Calculated properties

## FeNiB₂(010) surface (space group No. 38), film thickness 4.3 Å
RPBE results
DOS near E_F (about ±0.2 eV): 0.719 states/eV per atom
spin polarization near E_F: -23.70 %
largest local spin magnetic moment μ_spin: 2.106 μ_B

## SnS2, As substituting for S in a sheet, 1 in 24
PBE+D3(BJ) results
workfunction: 6.31 eV